- WMoIrAg (space group Pmm2, No. 25), (010) surface, t_film = 15.7 Å: HSE06 hybrid DFT calculated band gap 0.0 eV